Formula & Space group & System & Theory & Remark & PAW-sphere p spin population of the atom [electrons] \\
\hline
α-Al2O3 & R-3c & C on Al's site next to a vacancy of Al, charge -1, spin 1/2, about C1 symmetry, nucleus: O with 3 Al at 1.77 to 1.86 Å, 3.14 Å from the atom with the most spin & hybrid DFT (HSE06) & - & 0.017 \\
monoclinic hafnia & P2_1/c & Fe_Hf defect, charge +2, spin 3, about C1 symmetry, nucleus: O with 1 Fe at 1.85 Å and 2 Hf at 2.10 Å, 1.85 Å from the atom with the most spin & hybrid DFT (HSE06) & a lower, rearranged state exists & -0.018 \\
α-quartz silicon dioxide & - & Pt_Si defect, charge +1, spin 1/2, about C2 symmetry, nucleus: O with 1 Si at 1.68 Å and 1 Pt at 1.88 Å, 1.88 Å from the atom with the most spin, mean of 2 alike & hybrid DFT (HSE06) & the ground state is unsure & 0.177 \\
disilicon dinitride oxide & Cmc2_1 & (H_i + B_Si) complex, charge +1, spin 1/2, about C1 symmetry, nucleus: N with 1 B at 1.64 Å and 2 Si at 1.80 to 1.82 Å, with the most spin & hybrid DFT (HSE06) & - & 0.503 \\
beta-Si3N4 & P63/m & P on Si's site next to interstitial H, charge +1, spin 1/2, about C1 symmetry, nucleus: N with 3 Si at 1.73 to 1.75 Å, 2.41 Å from the atom with the most spin & hybrid DFT (HSE06) & this charge is never the stable one & 0.033 \\
HZO & Pc & Cu_Hf defect, polar orthorhombic phase, Hf and Zr in alternate (001) planes, charge 0, spin 3/2, about C1 symmetry, nucleus: O with 1 Cu at 2.03 Å, 1 Hf at 2.36 Å and 1 Zr at 2.37 Å, 2.03 Å from the atom with the most spin & hybrid DFT (HSE06) & a lower, rearranged state exists & 0.778 \\
wurtzite ZnO & P63mc & P on O's site, charge 0, spin 1/2, about C1 symmetry, nucleus: O with 4 Zn at 1.97 to 1.99 Å, 3.29 Å from the atom with the most spin & hybrid DFT (HSE06) & - & 0.032 \\
IGZO & P2/m & F_i defect, Ga and Zn ordered in rows, charge 0, spin 1/2, about Cs symmetry, nucleus: O with 1 Ga at 1.90 Å and 2 Zn at 1.99 Å, 2.22 Å from the atom with the most spin & hybrid DFT (HSE06) & - & 0.349 \\